Calculated properties

| Compound | Symmetry | Case | Theory | Remark | Result |
|---|---|---|---|---|---|
| CH$_3$F adsorbed on the Si-terminated (10-11) surface of hexagonal MoSi$_2$ | - | - | detailed balance with unit sticking on rev-vdW-DF2 | this method missed its lab check on binding energies | log10 of the desorption rate constant in s⁻¹ (200 °C) 12.0; log10 of the desorption rate constant in s⁻¹ (300 °C) 12.3; log10 of the desorption rate constant in s⁻¹ (400 °C) 12.4 |
| Si–N bond-breaking reaction between HF$_2$⁻ and a cluster mimicking silicon nitride (Si(NH$_2$)$_2$F-NHSiH$_3$) under aqueous conditions | - | microsolvated by 2 extra waters, 1 mol/L etchant, associative route | ωB97M-V/SMD//B3LYP-D4 | this method missed its lab check | Gibbs energy of the reactant complex relative to the separated reactants (25 °C) 22.2 kJ/mol; Gibbs energy of the first transition state relative to the separated reactants (Si-F forms, 25 °C) 46.9 kJ/mol; Gibbs energy of the first intermediate relative to the separated reactants (adduct, 25 °C) 9.3 kJ/mol; Gibbs energy of the second transition state relative to the separated reactants (2 H transfers, 25 °C) 10.7 kJ/mol; Gibbs energy of the second intermediate relative to the separated reactants (adduct, 25 °C) -30.9 kJ/mol; Gibbs energy of the third transition state relative to the separated reactants (Si-F forms, 25 °C) 26.9 kJ/mol |
| InP | F-43m | γ-line for a rigid shift of 1/2[1-10] on the (111) plane, slip between the closely spaced atomic planes (glide set) | HSE06 on r2SCAN geometries | not checked against measurements; the cell has little or no gap | unstable stacking fault energy (relaxed only along the normal) 3344 mJ/m² |
| wurtzite-type GaN with calcium substituted on 4.17% and zirconium on 4.17% of the cation sites | - | unstressed single-domain crystal, disorder represented by a single Ga$_{44}$Ca$_2$Zr$_2$N$_{48}$ quasirandom cell | DFT (PBEsol) | not checked against measurements | piezoelectric constant e33 0.98 C/m²; piezoelectric constant e31 -0.45 C/m²; piezoelectric constant e15 -0.30 C/m²; piezoelectric constant e31,f of a clamped film -0.76 C/m² |
| Au$_2$Y | I4/mmm | geometry optimized at the r²SCAN level | LAK + Boltzmann transport with a constant mean free path | not checked against measurements | transverse orbital magnetoresistance Δρ/ρ (averaged over three axes, with field times mean free path at 100 T nm) 0.53 %; transverse orbital magnetoresistance Δρ/ρ (averaged over three axes, with field times mean free path at 1000 T nm) 21 %; longitudinal orbital magnetoresistance Δρ/ρ (averaged over three axes, with field times mean free path at 100 T nm) 0.25 %; longitudinal orbital magnetoresistance Δρ/ρ (averaged over three axes, with field times mean free path at 1000 T nm) 12 % |
| reaction Al(C2H5)(Cp)* → Al(Cp)* + C2H5* on Al/Rh-terminated RhAl(110) | - | - | harmonic transition-state theory on RPBE//rev-vdW-DF2 | - | log10 of the forward rate constant in s⁻¹ (200 °C) 5.1; log10 of the forward rate constant in s⁻¹ (300 °C) 6.6; log10 of the forward rate constant in s⁻¹ (400 °C) 7.7; log10 of the backward rate constant in s⁻¹ (300 °C, per site at unit coverages) 3.0 |
| [Co(S$_2$O$_3$)(H$_2$O)$_5$] in water | - | octahedral, quartet, ligand bound by 1 S; ligand, in any protonation state: thiosulfate | B3LYP-D4/C-PCM with 12 explicit outer waters | - | mean bond length from Co to the ligand's S 2.461 Å; mean bond length from Co to water 2.151 Å; number of hydrogen bonds donated to the outer waters 8; number of hydrogen bonds accepted from the outer waters 6 |
| gaseous SiOCl2 | - | name: dichlorooxosilicon | ωB97X-D3(BJ) | - | harmonic wavenumber (mode 1 of 6 in ascending order) 204 cm-1; harmonic wavenumber (mode 2 of 6 in ascending order) 276 cm-1; harmonic wavenumber (mode 3 of 6 in ascending order) 301 cm-1; harmonic wavenumber (mode 4 of 6 in ascending order) 516 cm-1; harmonic wavenumber (mode 5 of 6 in ascending order) 656 cm-1; harmonic wavenumber (mode 6 of 6 in ascending order) 1300 cm-1 |
| C2 adsorbed on (100)-oriented CoSi with Co/Si termination after predeposition of 13.7 Si atoms/nm² | - | simulation cell of 1.17 nm² in the surface plane | rev-vdW-DF2 | this method missed its lab check on clean surfaces; the surface itself rearranges; the layer rearranges into a higher form than its reference, and a lower one may exist | formation energy (against CH4(g) and H2(g)) 4.14 eV; change in adsorption energy from the clean surface (positive if weaker) 0.20 eV |
| gaseous MoCl3(OEt) | - | name: trichloro(ethoxo)molybdenum | PBE0-D3(BJ)//ωB97X-D3(BJ) | the singlet is spin-contaminated, so the true gap is probably about twice this | electronic energy of the singlet relative to the triplet 0.35 eV |
| [Ti(C$_5$H$_8$NO$_2$)(OH)$_3$(H$_2$O)] in water | - | distorted octahedral, singlet, ligand bound by 1 amine N and 1 carboxyl O; ligand, in any protonation state: L-prolinate | ωB97M-V/SMD//B3LYP-D4 with no outer waters | - | intrinsic atomic orbital charge on Ti 1.46 e; intrinsic atomic orbital charge on the L-prolinate ligand -0.44 e; mean intrinsic atomic orbital charge per hydroxide ligand -0.39 e; intrinsic atomic orbital charge on the water ligand 0.13 e; intrinsic atomic orbital charge on the most positive H 0.431 e |
| near-interface N-Si2 dangling bond in the Si$_2$N$_2$O/Si(001) system | - | 0.9 Å into the amorphous Si2N2O from interface 1, total charge 0, reaction: N-H → bare N + H in a nearby bond | HISS + transition-state theory with a kT/h prefactor | one path at one site in one model; the atom ends bonded to another, not bare; the bonds that change differ from those named; not checked against measurements | log10 of the zero-point-corrected reverse rate per second (at 125 °C) -15.2; log10 of the zero-point-corrected reverse rate per second (at 400 °C) -3.5 |
| amorphous oxide with a metal composition of In:Ga:Zn = 2:1:1 | - | O atom (bonded to 2 In and 2 Zn; 2.51 Å from the defect) at interstitial H (charge -1; as H on metal; nearest metals In at 1.8 Å, In at 2.3 Å, Zn at 2.4 Å, Zn at 3.0 Å and Zn at 3.1 Å) | HSE06 on r2SCAN geometries | such values missed their lab check; a learned potential made the glass; usually not the lowest form at this charge | quadrupole coupling C_Q of ¹⁷O -1.56 MHz |
| amorphous indium-zinc oxide (1:3 In:Zn) | - | O atom (bonded to 1 In and 3 Zn; to 1 In and 4 Zn without the defect; 3.22 Å from the defect) at an O vacancy (charge 0; the missing O was bonded to 2 In and 2 Zn; nearest metals In at 1.4 Å, Zn at 2.1 Å, In at 2.7 Å, Zn at 3.2 Å and Zn at 3.3 Å) | HSE06 on r2SCAN geometries | such values missed their lab check; a learned potential made the glass; includes a lasting rearrangement of the glass | quadrupole coupling C_Q of ¹⁷O -1.42 MHz |
| Si(100)(2×1) with two Cl atoms per dimer (one on each Si) | - | etch step (*Si)2(*SiCl)CCl + HCl(g) → (*Si)(*SiCl)CHCl + *SiCl (HCl breaking the C-Si back bond; C in place of the reacting Si atom), periodic slab with a lateral area of 1.18 nm² | r2SCAN+rVV10 | its k-points omit Γ, so the gap may be too wide | highest occupied level of the slab (before the step, relative to vacuum) -6.22 eV; lowest unoccupied level of the slab (before the step, relative to vacuum) -4.77 eV |
| gas-phase reaction PMe2(NiPr2) → PMe2 + NiPr2 | - | - | a collision-limit estimate on r2SCAN-D4//PBE0-D3(BJ) | not checked against measurements | log10 of an upper bound on the high-pressure rate constant in s⁻¹ (200 °C) -7.3; log10 of an upper bound on the high-pressure rate constant in s⁻¹ (300 °C) -2.5; log10 of an upper bound on the high-pressure rate constant in s⁻¹ (400 °C) 0.9 |
| amorphous oxide with a metal composition of In:Ga:Zn = 1:1:4 | - | O atom (neighbours Ga at 1.81 Å (which has 3 O), Zn at 1.99 Å (4 O), In at 2.11 Å (6 O); 2.96 Å from the defect) at an O vacancy (charge +1; the missing O was bonded to 1 Ga and 2 Zn; nearest metals Zn at 1.8 Å, Ga at 1.9 Å, Zn at 2.3 Å, Zn at 3.5 Å and Zn at 3.6 Å) | r2SCAN meta-GGA | a learned potential made the glass; this form is never the stable one in HSE06 | net s spin on the atom (in its PAW sphere) 0.006 electrons; net p spin on the atom (in its PAW sphere) 0.088 electrons |
| Si-H bond breaking by aqueous OH⁻ etchant on silicon (SiH(SiH$_3$)$_2$-H cluster model) | - | microsolvated by 4 extra waters, 1 mol/L etchant, associative route | LC-ωPBE-D3(BJ)/SMD//B3LYP-D4 | this method missed its lab check; the change with temperature is unreliable | log10 of the Eyring rate per bond in s⁻¹ (80 °C, 1 mol/L of etchant) 0.2 |
| polar orthorhombic ZrO$_2$ (space group Pca2_1) with 3.12% of the cations replaced by Ca and 6.25% by Nb | - | unstressed, disorder represented by a single Zr$_{29}$Nb$_2$CaO$_{64}$ quasirandom cell | DFT (PBEsol) | not checked against measurements | mean optical permittivity 5.58 |
| COOH* → CO$_2$* + H* on Ru/Si-terminated RuSi(110) with the CsCl structure | - | - | RPBE//rev-vdW-DF2 | not checked against measurements | reaction energy (each species adsorbed separately) -0.26 eV |
| ClF$_3$/H(1 ML, fcc)/Ru(0001) | - | intact molecule, surface coverage 0.99 nm^-2 | r2SCAN+rVV10 | at best metastable, as a reacted form is lower in r2SCAN+rVV10 | net Bader charge on the adsorbate -0.35 e; work function change on adsorption 1.13 eV |
| substitutional Ag at the W site 1.2 Å below the Si-terminated (112) surface of tetragonal WSi$_2$ | - | Ag does not stay on-site when relaxed | BEEF-vdW on rescaled rev-vdW-DF2 geometries | the same calculation in rev-vdW-DF2 missed its lab check on pure metals | substitution energy (Ag taken from solid Ag, W returned to solid W) 2.39 eV; segregation energy (from the like site 5.1 Å deep, negative if this site is favored) -1.05 eV |
| Al$_2$Ti | Cmmm | Ti-on-Al antisite, 2-fold mmm site, lowest form of this kind found, setting with a < b | r2SCAN + dilute-defect thermodynamics | not checked against measurements; uses lower magnetic states in which it wasn't relaxed | effective (Arrhenius) formation energy at 300 °C (stoichiometric crystal) 1.16 eV; effective (Arrhenius) formation energy at 300 °C (0.2 at.% excess Al) 2.33 eV; effective (Arrhenius) formation energy at 300 °C (0.2 at.% excess Ti) 0.00 eV |
| gaseous Bi(SH)2 | - | name: bis(sulfanyl)bismuth | ωB97M-V//ωB97X-D3(BJ) | not checked against measurements | vertical ionization energy 7.71 eV; adiabatic ionization energy 7.35 eV; vertical electron affinity 1.69 eV; adiabatic electron affinity 2.02 eV; anion vertical detachment energy 2.16 eV |